compound	space group	system	method	remark	result
YPd5Al2	I4/mmm	at 20 GPa	PET-OMat-S (machine-learned potential)	-	atomic volume 14 Å^3/atom
Mn7CuN2	P4/mmm	-	GGA-PBEsol	doubtful	electronic DOS in a window of about ±0.2 eV centered on the Fermi energy 0.898 states/eV per atom; spin polarisation near the Fermi level -35.03 %; largest atomic spin magnetic moment 2.658 μB
Ga5Al2Sb7	I-4m2	-	HSE	-	calculated lowest direct band-gap energy E_dir 1.038 eV
C10H6F2AuI4N2	P-1	-	rev-vdW-DF2	doubtful: the average over energy may be far from the value at the Fermi level itself, and can even change the other way	electronic DOS in a window of about ±0.4 eV centered on the Fermi energy 0.109 states/eV per atom